Li4C2PN3 (space group Amm2), +2.4% uniaxial strain along [001] by HSE06@PBE -> calculated smallest direct gap 3.083 eV